Simulation summary

We ran r²SCAN on the La-Ni-Ir compound LaNi2Ir (space group R-3m, no. 166) and found that its wavelength (dip in reflectance) is 390 nm and its reflectance (dip in reflectance) is 51 %.
When PdInTe4 (space group C2/m) is calculated with r2SCAN+rVV10, the wavelength (dip in reflectance) is 480 nm and the reflectance (dip in reflectance) is 57 %.
We ran r²SCAN on the lanthanum nickel silicide La2NiSi (space group R3m, no. 160) and found that its wavelength (dip in reflectance) is 560 nm and its reflectance (dip in reflectance) is 47 %.
When the Nb-Mn-Co compound NbMnCo4 (space group F-43m, no. 216) is calculated with r²SCAN, the wavelength (dip in reflectance) is 490 nm and the reflectance (dip in reflectance) is 54 %.